Q: What does TASK on r2SCAN geometries give for Ge (Fd-3m) with Be on 1.56% of the Ge sites (6.8×10²⁰ cm⁻³) (periodic array of neutral dopants, at the undoped r2SCAN lattice, no spin-orbit coupling, conduction band edge taken at L) (remark: the same calculation in HSE06 missed its lab check; the band edge that is followed isn't the host's outermost in this method)?
A: The calculated change in the band gap (undoped host with as many holes in jellium) is 0.017 eV.

Q: What does r²SCAN give for the 3C polytype of SiC (F-43m) with selenium substituting for 3.12% of the silicon at a dopant density of 1.5×10²¹ cm⁻³ (ordered neutral dopants, r2SCAN lattice parameters of the pristine host, site symmetry -43m, spin-orbit coupling neglected) (remark: the same calculation in HSE06 missed its lab check; another form is close in energy, and other methods may prefer it)?
A: The calculated change in the band gap (undoped host with as many electrons in jellium) is -0.027 eV, the optical effective mass (undoped host with as many electrons in jellium) is 0.411 m_e and the unscreened plasma energy (undoped host with as many electrons in jellium) is 3.18 eV.

Q: What does LAK on r2SCAN geometries give for MgZnO2 (Pmc21) with Zr on 6.25% of the Mg sites (1.3×10²¹ cm⁻³) (ordered alloy, periodic array of neutral dopants, at the undoped r2SCAN lattice, no spin-orbit coupling) (remark: the same calculation in HSE06 missed its lab check)?
A: The calculated change in the band gap (undoped host with as many electrons in jellium) is -0.028 eV, the rise of the absorption edge (undoped host with as many electrons in jellium) is 1.556 eV, the optical effective mass (undoped host with as many electrons in jellium) is 0.595 m_e and the unscreened plasma energy (undoped host with as many electrons in jellium) is 2.48 eV.

Task: estimate the r²SCAN result for Si-doped GaP (F-43m, 7.7×10²⁰ cm⁻³, 3.12% of P sites substituted) (neutral dopants arranged periodically, fixed undoped r2SCAN cell, without spin-orbit interaction) (remark: the same calculation in HSE06 missed its lab check).
Answer: calculated change in the band gap (undoped host with as many holes in jellium) 0.024 eV, optical effective mass (undoped host with as many holes in jellium) 0.458 m_e and unscreened plasma energy (undoped host with as many holes in jellium) 1.52 eV

Task: estimate the LAK on r2SCAN geometries result for zinc-blende SiC (3C, F-43m) containing 7.6×10²⁰ Be atoms/cm³ in place of 1.56% of the Si atoms (ordered neutral dopants, r2SCAN lattice parameters of the pristine host, site symmetry 3m, spin-orbit coupling neglected) (remark: the same calculation in HSE06 missed its lab check; another form is close in energy, and other methods may prefer it).
Answer: calculated change in the band gap (undoped host with as many holes in jellium) 0.021 eV, optical effective mass (undoped host with as many holes in jellium) 0.693 m_e and unscreened plasma energy (undoped host with as many holes in jellium) 1.23 eV

Task: estimate the LAK on r2SCAN geometries result for Si-doped BAs (F-43m, 5.7×10²⁰ cm⁻³, 1.56% of B sites substituted) (neutral dopants arranged periodically, fixed undoped r2SCAN cell, without spin-orbit interaction) (remark: the same calculation in HSE06 missed its lab check).
Answer: calculated change in the band gap (undoped host with as many electrons in jellium) -0.004 eV, optical effective mass (undoped host with as many electrons in jellium) 0.335 m_e and unscreened plasma energy (undoped host with as many electrons in jellium) 1.53 eV